DFT results

BaSrCrBiSe6 [F-43m, cubic]
functional: SCAN
mean density of states in a window of roughly ±0.2 eV centred on EF: 0.666 states/eV per atom
spin polarization P close to the Fermi level: 3.68 %
maximum spin magnetic moment on a single atom: 2.929 μ_B

PbReO3 [P63mc, hexagonal]
functional: PW91
mean density of states in a window of roughly ±0.2 eV centred on EF: 0.433 states/eV per atom

TiNbCN [R3m], on the lattice of ZrNbCN
functional: r2SCAN
mean density of states in a window of roughly ±0.2 eV centred on EF: 0.401 states/eV per atom
mean magnitude of the group velocity on the Fermi surface: 5.441 10⁵ m/s

Ag4Cu3In3 [Amm2, orthorhombic], pressurized to 10 GPa
functional: rev-vdW-DF2
mean density of states in a window of roughly ±0.2 eV centred on EF: 0.272 states/eV per atom

Hf2Ag [I4/mmm], on the lattice of Hf2Cu
functional: r2SCAN
mean density of states in a window of roughly ±0.2 eV centred on EF: 0.348 states/eV per atom
mean magnitude of the group velocity on the Fermi surface: 4.995 10⁵ m/s

Zr6AlSb [C2/m, monoclinic], (001) in-plane biaxial strain of -2%
functional: PBE
mean density of states in a window of roughly ±0.2 eV centred on EF: 1.123 states/eV per atom

Mo5RuAl2 [P-4m2], +0.8% biaxial strain in the (110) plane
functional: PBEsol
remark: doubtful
mean density of states in a window of roughly ±0.2 eV centred on EF: 0.600 states/eV per atom

ZrCd2 [Fd-3m, cubic], cell parameters taken from ZrZn2
functional: PBEsol
mean density of states in a window of roughly ±0.2 eV centred on EF: 1.227 states/eV per atom
isotropic shear modulus μ (Hill approximation): 103.7 GPa
Hill Young's modulus EH: 278.0 GPa
elastic constant C11: 424.6 GPa
elastic constant C12: 221.6 GPa
elastic constant C44: 105.3 GPa

cubic TiC
functional: LDA
mean density of states in a window of roughly ±0.2 eV centred on EF: 0.148 states/eV per atom

Fe2CoNi [P4/mmm, tetragonal]
functional: PBE
mean density of states in a window of roughly ±0.2 eV centred on EF: 1.221 states/eV per atom
mean magnitude of the group velocity on the Fermi surface: 2.394 10⁵ m/s
spin polarization P close to the Fermi level: -75.48 %
maximum spin magnetic moment on a single atom: 2.743 μ_B

Hf2WMoN4 [C2/m, monoclinic], pressurized to 4.5 GPa
functional: revPBE
mean density of states in a window of roughly ±0.2 eV centred on EF: 0.243 states/eV per atom

CoNiGeSi [Pmm2, orthorhombic]
functional: LAK
mean density of states in a window of roughly ±0.2 eV centred on EF: 0.510 states/eV per atom
mean magnitude of the group velocity on the Fermi surface: 3.094 10⁵ m/s